Formula, Space group, Theory, G [GPa], E [GPa], Poisson's ratio, ρ [g cm⁻³], Bulk modulus (K) [GPa], Universal anisotropy
tetragonal MgNi2P2, I4/mmm, DFT-r2SCAN, 45.8, 124, 0.36, 5.16, 143, 1.1
orthorhombic La2CoO4, -, r²SCAN+U, 62.4, 162, 0.30, 6.83, 133, 0.22
cubic Ti3Al2O, P4_132, DFT-r2SCAN, 112, 271, 0.21, 4.35, 158, 0.00
BaGeMoO6, P312, DFT-r2SCAN, 38.2, 102, 0.33, 5.12, 92.6, 2.2
tetragonal SrMnBi2, I4/mmm, r²SCAN+rVV10, 27.3, 66.3, 0.22, 7.78, 37.1, 0.45
hexagonal La2Ni2SbAs, P-6m2, DFT-r2SCAN, 38.5, 102, 0.32, 7.36, 92.2, 0.20
Ti8VGe2, C2/m, DFT-r2SCAN, 47.6, 125, 0.32, 5.24, 113, 1.5
hexagonal La6NiGe2, P-62m, DFT-r2SCAN, 23.7, 61.7, 0.30, 6.78, 52.0, 0.16
tetragonal Sr2Ti2SbAsOF2, I4mm, DFT-r2SCAN, 45.2, 113, 0.25, 5.14, 71.5, 0.41
triclinic ZnAl2Se3S, P1, DFT-r2SCAN, 28.3, 70.7, 0.25, 3.94, 46.2, 0.94
Hf3Ni4As4, I-42m, DFT-r2SCAN, 71.4, 182, 0.27, 9.43, 135, 0.02
tetragonal BaLa2Sc2O7, P4_2/mnm, DFT-r2SCAN, 72.0, 185, 0.28, 5.85, 142, 0.06
monoclinic TiTaTe4, C2/m, r²SCAN+rVV10, 23.0, 55.8, 0.21, 7.46, 28.9, 1.6
monoclinic Ag2CuAlO4, P2/m, DFT-r2SCAN, 52.8, 143, 0.35, 6.78, 159, 6.8
tetragonal ZnNi2O4, I4_1/a, r²SCAN+U, 69.2, 185, 0.34, 5.95, 190, 0.76
orthorhombic TbCoGe, Pnma, DFT-r2SCAN, 58.0, 138, 0.19, 9.03, 73.2, 0.58
trigonal La2NiPt3In2, P3m1, DFT-r2SCAN, 32.0, 84.6, 0.32, 11, 74.3, 0.37
Cu3Co3S8, R-3m, DFT-r2SCAN, 43.4, 116, 0.33, 4.82, 115, 0.03
rhombohedral Sn8Te4Se3S, R-3m, r²SCAN+rVV10, 32.0, 79.5, 0.24, 6.24, 51.7, 2.1
orthorhombic Rb2Pt3US6, Fmmm, DFT-r2SCAN, 12.3, 32.4, 0.31, 6.46, 23.6, 1.2
monoclinic Ca2InSn, P2_1/m, DFT-r2SCAN, 25.8, 63.2, 0.23, 4.23, 38.3, 0.56
trigonal La3Rh4Bi2Sb2, P-3m1, DFT-r2SCAN, 13.9, 39.8, 0.43, 9.29, 88.0, 8.2
orthorhombic TaBr2F2, Immm, r²SCAN+rVV10, 12.7, 31.6, 0.25, 5.94, 17.1, 2.7
tetragonal Ti2FeRh, P4/mmm, DFT-r2SCAN, 77.2, 202, 0.31, 7.55, 174, 0.06